Simulation summary

Compound; Symmetry; Case; Functional; Remark; Ideal shear strength (atoms relaxed only normal to the slip plane) [GPa]
Ti; P63/mmc; slip by 1/3[1-100] on (0001), under 3% tensile strain along the plane's normal, counting the work against that constant stress; r2SCAN; "not checked against measurements; this method probably overstates the magnetism; the true top may lie between two points"; 7.63
TiAl; P4/mmm; 1/2[1-10](111) slip, 2% in-plane biaxial compression; r2SCAN; not checked against measurements; 11.85